Computed values

compound & space group & functional & result \\
\hline
V$_2$RhIr$_3$ intermetallic & No. 65 & r²SCAN & d$_{NN}$(V–Ir) 2.63 Å; d$_{NN}$(Rh–Ir) 2.67 Å \\
Ti$_2$FeCoSb$_2$ (titanium iron cobalt antimonide) & No. 115 & r²SCAN & d$_{NN}$(Ti–Co) 2.54 Å; d$_{NN}$(Fe–Sb) 2.56 Å \\
YSc$_2$Se$_4$ (yttrium scandium selenide) & No. 10 & r²SCAN & d$_{NN}$(Sc–Se) 2.68 Å; d$_{NN}$(Y–Se) 2.81 Å \\
CdAsO$_2$F & No. 11 & r²SCAN & d$_{NN}$(As–O) 1.77 Å; d$_{NN}$(Cd–F) 2.17 Å \\
Na$_3$Co(NO$_2$)$_6$ & No. 148 & r2SCAN+U & d$_{NN}$(N–O) 1.23 Å; d$_{NN}$(Co–N) 1.97 Å; d$_{NN}$(Na–O) 2.31 Å \\
C$_8$H$_{16}$N$_2$O$_6$ & No. 14 & r2SCAN+rVV10 & d$_{NN}$(H–O) 0.98 Å; d$_{NN}$(H–N) 1.04 Å; d$_{NN}$(C–H) 1.09 Å; d$_{NN}$(C–O) 1.25 Å \\
InGaF4 & C2/m & r²SCAN & d$_{NN}$(Ga–F) 1.85 Å; d$_{NN}$(In–F) 2.62 Å \\
Ca$_2$Cu$_2$Si$_3$ (calcium copper silicide) & No. 63 & r²SCAN & first-neighbor distance r(Si–Si) 2.33 Å; d$_{NN}$(Cu–Si) 2.43 Å; d$_{NN}$(Ca–Si) 2.95 Å \\
Sc$_3$Zr$_3$MnAs$_2$ (scandium zirconium manganese arsenide) & No. 189 & r²SCAN & d$_{NN}$(Sc–Mn) 2.64 Å; d$_{NN}$(Sc–As) 2.81 Å; d$_{NN}$(Zr–As) 2.93 Å \\
Na4Ga3Si3O12Br & P-43n & r²SCAN & d$_{NN}$(Si–O) 1.63 Å; d$_{NN}$(Ga–O) 1.82 Å; d$_{NN}$(Na–O) 2.30 Å; d$_{NN}$(Na–Br) 2.82 Å \\
Hf2Pd4Cu3 & C2/m & r²SCAN & first-neighbor distance r(Cu–Cu) 2.59 Å; d$_{NN}$(Pd–Cu) 2.67 Å; d$_{NN}$(Hf–Cu) 2.72 Å \\
Ni20Zn3B6 & Fm-3m & r²SCAN & d$_{NN}$(Ni–B) 2.05 Å; d$_{NN}$(Ni–Zn) 2.39 Å \\
CrVF$_5$ (chromium vanadium fluoride) & No. 15 & r2SCAN+U & d$_{NN}$(V–F) 1.91 Å; d$_{NN}$(Cr–F) 1.95 Å \\
Cs$_4$NpO$_5$ (cesium neptunium oxide) & No. 79 & r2SCAN+U & d$_{NN}$(Np–O) 2.00 Å; d$_{NN}$(Cs–O) 2.95 Å \\
La$_3$Se$_2$S & No. 164 & r2SCAN+rVV10 & d$_{NN}$(La–S) 2.94 Å; d$_{NN}$(La–Se) 3.03 Å \\
La$_4$MgSi$_3$O$_{13}$ & No. 173 & r²SCAN & d$_{NN}$(Si–O) 1.62 Å; d$_{NN}$(Mg–O) 2.17 Å; d$_{NN}$(La–O) 2.32 Å \\
BaZnBiF (barium zinc bismuth fluoride) & No. 129 & r2SCAN+rVV10 & d$_{NN}$(Ba–F) 2.66 Å; d$_{NN}$(Zn–Bi) 2.81 Å \\
Ca$_5$PbCl$_{12}$ (calcium lead chloride) & No. 12 & r2SCAN+rVV10 & d$_{NN}$(Ca–Cl) 2.74 Å; d$_{NN}$(Pb–Cl) 2.89 Å \\
Zr$_2$Ni$_2$InSb (zirconium nickel indium antimonide) & No. 6 & r²SCAN & d$_{NN}$(Ni–Sb) 2.57 Å; d$_{NN}$(Zr–Ni) 2.58 Å; d$_{NN}$(Ni–In) 2.65 Å \\
Li2Pd(OH)6 & P-3 & r2SCAN+rVV10 & d$_{NN}$(O–H) 0.98 Å; d$_{NN}$(Pd–O) 2.00 Å; d$_{NN}$(Li–O) 2.03 Å \\
Ca2Cu15Zn2 & R-3m & r²SCAN & first-neighbor distance r(Cu–Cu) 2.44 Å; first-neighbor distance r(Zn–Zn) 2.49 Å; d$_{NN}$(Ca–Cu) 3.02 Å \\
silver indium selenide & No. 156 & r2SCAN+rVV10 & d$_{NN}$(In–Se) 2.51 Å; d$_{NN}$(Ag–Se) 2.56 Å \\
HfZrS (hafnium zirconium sulfide) & No. 12 & r²SCAN & d$_{NN}$(Hf–S) 2.58 Å; d$_{NN}$(Zr–S) 2.60 Å \\
Li$_2$CoIn$_8$ intermetallic & No. 123 & r²SCAN & d$_{NN}$(Co–In) 2.68 Å; first-neighbor distance r(In–In) 2.96 Å; d$_{NN}$(Li–In) 3.08 Å \\